Computed values

Q: What does r²SCAN give for zirconium incorporated on the tantalum sublattice (ZrTa) (3-fold site) in tantalum niobium nitride (Ta2NbN3) in No. 174 (1 in 12)?
A: The density of states within about 0.4 eV of the Fermi level is 0.090 states/eV per atom.

Task: estimate the r2SCAN+rVV10 result for rhodium incorporated on the cobalt sublattice (RhCo) in Nb-Co compound Nb3Co in No. 223 (1 in 8).
Answer: density of states within about 0.4 eV of the Fermi level 0.921 states/eV per atom

Task: estimate the DFT-LDA result for a neutral sulfur-on-tin antisite (SSn) (next to 2 Se and 4 Te) in S1 Se1 Sn2 Te2 in No. 12 (36-atom cell).
Answer: density of states within about 0.4 eV of the Fermi level 0.307 states/eV per atom

Q: What does r²SCAN give for silver incorporated on the ruthenium sublattice (AgRu) (next to 8 Al, 2 Co, 1 Ni and 3 Ru) in Ru-Co-Ni-Al compound Ru3CoNi2Al6 in No. 38 (1 in 6)?
A: The density of states within about 0.4 eV of the Fermi level is 0.347 states/eV per atom.

Q: What does HSEsol give for the Mg-Ag-Ga compound MgAg5Ga6 in No. 12?
A: The density of states within about 0.4 eV of the Fermi level is 0.291 states/eV per atom.

Task: estimate the HISS result for SrMg11Pt in P-1.
Answer: density of states within about 0.4 eV of the Fermi level 0.416 states/eV per atom

Q: What does GGA-PBEsol give for a neutral barium-site vacancy (VBa) in barium strontium germanide (BaSrGe2) in No. 26 (32-atom cell)?
A: The density of states within about 0.4 eV of the Fermi level is 0.423 states/eV per atom.

Q: What does r²SCAN give for a neutral nitrogen-on-carbon antisite (NC) in C1 N2 Nb3 in No. 155 (48-atom cell)?
A: The density of states within about 0.4 eV of the Fermi level is 0.340 states/eV per atom.

Q: What does AM05 give for Pd6Ag2B in Fm-3m (remark: doubtful)?
A: The density of states within about 0.4 eV of the Fermi level is 0.554 states/eV per atom.

Task: estimate the optB88-vdW result for lithium incorporated on the silver sublattice (LiAg) in Mg-Sc-Ag compound Mg2Sc3Ag in No. 123 (25% Li).
Answer: density of states within about 0.4 eV of the Fermi level 1.121 states/eV per atom

Q: What does r²SCAN give for phosphorus incorporated on the carbon sublattice (PC) (site 3 of 3) in C3 Cr2 N3 Ti4 in No. 156 (1 in 12)?
A: The density of states within about 0.4 eV of the Fermi level is 0.238 states/eV per atom, the spin polarisation near the Fermi level is -22.41 %, the net spin moment of the cell is 14.55 μB and the largest spin moment on one atom is 2.729 μB.

Q: What does GGA-PBEsol give for a neutral gallium-site vacancy (VGa) (site 1 of 4) in Mg-In-Ga compound MgIn2Ga9 in No. 123 (24-atom cell)?
A: The density of states within about 0.4 eV of the Fermi level is 0.396 states/eV per atom.

Task: estimate the r²SCAN result for a neutral H interstitial in HfPtGe in P31m (27-atom cell).
Answer: density of states within about 0.4 eV of the Fermi level 0.300 states/eV per atom

Q: What does rev-vdW-DF2 give for strontium iridium boride (SrIr2B2) in No. 70?
A: The density of states within about 0.4 eV of the Fermi level is 0.197 states/eV per atom.

Task: estimate the HSE result for WC-type zirconium monotelluride.
Answer: density of states within about 0.4 eV of the Fermi level 0.152 states/eV per atom

Q: What does DFT-LDA give for niobium incorporated on the uranium sublattice (NbU) in Ge1 Te1 U1 in No. 139 (25% Nb)?
A: The density of states within about 0.4 eV of the Fermi level is 1.743 states/eV per atom, the spin polarisation near the Fermi level is 65.22 %, the net spin moment of the cell is 5.726 μB and the largest spin moment on one atom is 1.720 μB.